Ca$_2$NiPt$_3$Al$_4$ (P$\bar{4}$m2, No. 115) by DFT (r2SCAN) -> resistivity × MFP, worst axis 27.4 ×10⁻¹⁶ Ω m²
C$_8$H$_{12}$CaN$_2$O$_8$ (P2$_1$/c, No. 14) by r2SCAN+rVV10 -> volume per atom 8.7 Å³ per atom